First-principles data

formula; symmetry; functional; energy of formation [eV/atom]
V₂MoO₈; Cmm2; r2SCAN+rVV10; -2.31
ScNi₄B₂; Cmmm; DFT-r2SCAN; -0.48
barium hexafluorohafnate (BaHfF₆); Cmme; DFT-HSE06; -4.04
Fe₈Al; R3̄; DFT-r2SCAN; -0.09
Ag₂SeS₄; C2; DFT-PBE; 0.04
LuFeCo; Imma; DFT-r2SCAN; -0.19
CeNiIn₂; Cmcm; DFT-r2SCAN; -0.47
La₂MgFeO₆; C2/m; r2SCAN+U; -2.99
NaCo₃O₆; C2/m; r2SCAN+U; -1.21
KAg₂BaTe₄; I4mm; DFT-r2SCAN; -0.86
Mg₂MnAs₂; Ibam; DFT-r2SCAN; -0.65
Fe₅CoB₂; C2/m; DFT-r2SCAN; -0.19